Simulation summary

[LAK with a full core hole on r²SCAN geometries] amorphous oxide of In and Ga in the atomic ratio 3:1, O atom (of a hydroxyl; neighbours In at 2.18 Å (which has 6 O), In at 2.21 Å (5 O), In at 2.24 Å (6 O); H at 0.988 Å; 0.99 Å from the defect) at interstitial H (charge +1; as a hydroxyl; nearest metals In at 2.5 Å, In at 2.6 Å, In at 2.8 Å, In at 2.9 Å and In at 2.9 Å) (remark: such values missed their lab check; a learned potential made the glass): O K-edge absorption onset shift relative to the same atom without the defect = 2.23 eV, centre-of-gravity shift of the O K-edge absorption spectrum with respect to the same atom in the defect-free cell = 1.19 eV
[r²SCAN with half a core hole] amorphous oxide of In and Zn in the atomic ratio 1:3, O atom (of a hydroxyl; neighbours Zn at 2.04 Å (which has 5 O), Zn at 2.10 Å (4 O), In at 2.32 Å (6 O); H at 0.970 Å; 0.97 Å from the defect) at interstitial H (charge +1; as a hydroxyl; nearest metals Zn at 2.4 Å, Zn at 2.4 Å, Zn at 2.4 Å, In at 2.5 Å and In at 2.7 Å) (remark: such values missed their lab check; a learned potential made the glass): O K-edge absorption onset shift relative to the same atom without the defect = 2.21 eV, centre-of-gravity shift of the O K-edge absorption spectrum with respect to the same atom in the defect-free cell = 1.06 eV
[LAK with a full core hole on r²SCAN geometries] low-density amorphous InGaZnO4 (5.53 g/cm³), O atom (neighbours Zn at 1.88 Å (which has 3 O), Ga at 1.89 Å (4 O), Zn at 2.07 Å (4 O), Zn at 2.09 Å (4 O); 2.21 Å from the defect) at an O vacancy (charge +2; the missing O was bonded to 2 Ga and 3 Zn; nearest metals Zn at 2.1 Å, Ga at 2.2 Å, Zn at 2.4 Å, Zn at 2.4 Å and Ga at 2.8 Å) (remark: such values missed their lab check; a learned potential made the glass; includes a lasting rearrangement of the glass): O K-edge absorption onset shift relative to the same atom without the defect = 0.10 eV, centre-of-gravity shift of the O K-edge absorption spectrum with respect to the same atom in the defect-free cell = -0.28 eV
[LAK with a full core hole on r²SCAN geometries] amorphous Ga2O3, O atom (neighbours Ga at 1.88 Å (which has 4 O), Ga at 1.89 Å (4 O), Ga at 1.95 Å (5 O); 1.97 Å from the defect) at an O vacancy (charge +2; the missing O was bonded to 2 Ga; nearest metals Ga at 2.4 Å, Ga at 2.7 Å, Ga at 3.0 Å, Ga at 3.3 Å and Ga at 3.5 Å) (remark: such values missed their lab check; a learned potential made the glass): O K-edge absorption onset shift relative to the same atom without the defect = -0.29 eV, centre-of-gravity shift of the O K-edge absorption spectrum with respect to the same atom in the defect-free cell = -0.39 eV
[LAK with a full core hole on r²SCAN geometries] amorphous oxide of In and Ga in the atomic ratio 1:1, hydroxyl's O at interstitial H (charge +1) (remark: such values missed their lab check; a learned potential made the glass; some sites include a lasting rearrangement of the glass): maximum signed shift among 16 sites of the O K-edge NEXAFS onset from that of the same atom in the defect-free cell = 2.72 eV, standard deviation (1σ) of the O K-edge absorption onset shift over 16 sites = 0.37 eV, shift of the onset of the O K-edge absorption (relative to the same atom without the defect, mean over the 3 sites where it's bonded to 2 In) = 2.14 eV, shift in the O K-edge absorption threshold from that of the same atom with no defect, average of the 5 sites with bonds to 2 indium and 1 gallium atoms = 2.09 eV, shift of the onset of the O K-edge absorption (relative to the same atom without the defect, mean over the 3 sites where it's bonded to 3 In) = 2.20 eV, shift in the O K-edge absorption threshold from that of the same atom with no defect, average of the 4 sites with bonds to 1 indium and 1 gallium atoms = 1.70 eV
[r²SCAN with a full core hole] amorphous In-Ga-Zn oxide (In:Ga:Zn = 1:2:1), O atom (neighbours Ga at 1.85 Å (which has 4 O), Ga at 1.87 Å (4 O), Zn at 1.99 Å (3 O); 2.55 Å from the defect) at an O vacancy (charge 0; the missing O was bonded to 1 In, 2 Ga and 1 Zn; nearest metals In at 1.4 Å, Ga at 1.8 Å, Zn at 2.5 Å, Ga at 2.5 Å and Ga at 3.5 Å) (remark: such values missed their lab check; a learned potential made the glass): O K-edge absorption onset shift relative to the same atom without the defect = -0.06 eV, centre-of-gravity shift of the O K-edge absorption spectrum with respect to the same atom in the defect-free cell = 0.03 eV
[LAK with a full core hole on r²SCAN geometries] amorphous oxide with a metal composition of In:Ga:Zn = 4:1:1, O atom (neighbours Ga at 1.91 Å (which has 4 O), Zn at 2.04 Å (4 O), In at 2.14 Å (5 O), In at 2.21 Å (6 O); 3.8 Å from the defect) at an O vacancy (charge +2; the missing O was bonded to 2 In, 1 Ga and 1 Zn; nearest metals Ga at 2.3 Å, In at 2.3 Å, In at 2.5 Å, Zn at 2.7 Å and In at 3.6 Å) (remark: such values missed their lab check; a learned potential made the glass; includes a lasting rearrangement of the glass): O K-edge absorption onset shift relative to the same atom without the defect = 0.39 eV, centre-of-gravity shift of the O K-edge absorption spectrum with respect to the same atom in the defect-free cell = -0.06 eV
[r²SCAN with half a core hole] amorphous oxide with a metal composition of In:Ga:Zn = 1:3:6, O atom (neighbours Ga at 1.86 Å (which has 4 O), Zn at 1.96 Å (4 O), In at 2.15 Å (6 O); 2.49 Å from the defect) at an O vacancy (charge +2; the missing O was bonded to 1 Ga and 3 Zn; nearest metals Zn at 2.1 Å, Ga at 2.3 Å, Zn at 2.5 Å, Zn at 2.6 Å and Zn at 3.1 Å) (remark: such values missed their lab check; a learned potential made the glass; includes a lasting rearrangement of the glass): O K-edge absorption onset shift relative to the same atom without the defect = -0.38 eV, centre-of-gravity shift of the O K-edge absorption spectrum with respect to the same atom in the defect-free cell = 0.38 eV
[LAK with a full core hole on r²SCAN geometries] amorphous oxide with a metal composition of In:Ga:Zn = 10:1:1, O atom (neighbours In at 2.02 Å (which has 5 O), In at 2.04 Å (5 O), In at 2.15 Å (4 O); 3.19 Å from the defect) at an O vacancy (charge 0; the missing O was bonded to 2 In and 1 Ga; nearest metals In at 1.7 Å, In at 1.8 Å, Ga at 2.2 Å, In at 3.6 Å and Zn at 3.8 Å) (remark: such values missed their lab check; a learned potential made the glass; it may ionize in a larger cell): O K-edge absorption onset shift relative to the same atom without the defect = -0.58 eV, centre-of-gravity shift of the O K-edge absorption spectrum with respect to the same atom in the defect-free cell = 0.02 eV
[LAK with a full core hole on r²SCAN geometries] amorphous oxide with a metal composition of In:Ga:Zn = 1:1:4, O atom (of a hydroxyl; neighbours Zn at 2.07 Å (which has 4 O), In at 2.22 Å (5 O); H at 0.998 Å; 1.0 Å from the defect) at interstitial H (charge +1; as a hydroxyl; nearest metals Zn at 2.5 Å, In at 2.6 Å, Ga at 2.7 Å, In at 2.8 Å and Zn at 2.9 Å) (remark: such values missed their lab check; a learned potential made the glass): O K-edge absorption onset shift relative to the same atom without the defect = 1.37 eV, centre-of-gravity shift of the O K-edge absorption spectrum with respect to the same atom in the defect-free cell = 0.74 eV
[r²SCAN with a full core hole] amorphous oxide with a metal composition of In:Ga:Zn = 4:2:3, O atom (neighbours Ga at 1.82 Å (which has 4 O), Ga at 1.85 Å (4 O), In at 2.07 Å (5 O); 2.33 Å from the defect) at an O vacancy (charge +2; the missing O was bonded to 2 In, 1 Ga and 1 Zn; nearest metals Ga at 2.0 Å, In at 2.1 Å, In at 2.5 Å, Zn at 2.6 Å and Zn at 3.2 Å) (remark: such values missed their lab check; a learned potential made the glass): O K-edge absorption onset shift relative to the same atom without the defect = 0.13 eV, centre-of-gravity shift of the O K-edge absorption spectrum with respect to the same atom in the defect-free cell = 0.39 eV
[LAK with a full core hole on r²SCAN geometries] amorphous oxide with a metal composition of In:Ga:Zn = 3:1:1, O atom (neighbours Ga at 1.86 Å (which has 4 O), Ga at 2.06 Å (4 O), In at 2.18 Å (6 O), In at 2.33 Å (6 O); 2.35 Å from the defect) at an O vacancy (charge 0; the missing O was bonded to 1 In and 2 Ga; nearest metals Ga at 1.6 Å, In at 1.7 Å, Ga at 2.4 Å, Zn at 2.6 Å and In at 3.4 Å) (remark: such values missed their lab check; a learned potential made the glass): O K-edge absorption onset shift relative to the same atom without the defect = -0.07 eV, centre-of-gravity shift of the O K-edge absorption spectrum with respect to the same atom in the defect-free cell = -0.28 eV
[LAK with a full core hole on r²SCAN geometries] amorphous oxide with a metal composition of In:Ga:Zn = 2:1:1, O atom (neighbours Zn at 1.89 Å (which has 4 O), Zn at 1.96 Å (4 O), In at 2.09 Å (5 O), Zn at 2.19 Å (5 O); 2.5 Å from the defect) at an O vacancy (charge +2; the missing O was bonded to 3 In and 1 Zn; nearest metals In at 2.1 Å, In at 2.4 Å, Zn at 2.5 Å, In at 2.8 Å and Zn at 3.1 Å) (remark: such values missed their lab check; a learned potential made the glass; includes a lasting rearrangement of the glass): O K-edge absorption onset shift relative to the same atom without the defect = -0.38 eV, centre-of-gravity shift of the O K-edge absorption spectrum with respect to the same atom in the defect-free cell = 0.25 eV
[r²SCAN with half a core hole] amorphous oxide with a metal composition of In:Ga:Zn = 5:1:6, O atom (neighbours Zn at 1.94 Å (which has 3 O), In at 2.09 Å (6 O), In at 2.16 Å (6 O); 3.1 Å from the defect) at an O vacancy (charge 0; the missing O was bonded to 1 In, 1 Ga and 1 Zn; nearest metals Zn at 1.5 Å, Ga at 1.7 Å, In at 2.7 Å, Zn at 3.2 Å and Zn at 3.4 Å) (remark: such values missed their lab check; a learned potential made the glass; it may ionize in a larger cell): O K-edge absorption onset shift relative to the same atom without the defect = -0.40 eV, centre-of-gravity shift of the O K-edge absorption spectrum with respect to the same atom in the defect-free cell = 0.04 eV
[r²SCAN with a full core hole] amorphous oxide with a metal composition of In:Ga:Zn = 5:1:3, O atom (neighbours Zn at 2.11 Å (which has 4 O), In at 2.12 Å (5 O), Zn at 2.20 Å (5 O), In at 2.32 Å (5 O); 2.54 Å from the defect) at an O vacancy (charge +2; the missing O was bonded to 3 In; nearest metals In at 2.3 Å, In at 2.6 Å, In at 2.6 Å, Zn at 2.9 Å and In at 2.9 Å) (remark: such values missed their lab check; a learned potential made the glass): O K-edge absorption onset shift relative to the same atom without the defect = -0.28 eV, centre-of-gravity shift of the O K-edge absorption spectrum with respect to the same atom in the defect-free cell = 0.06 eV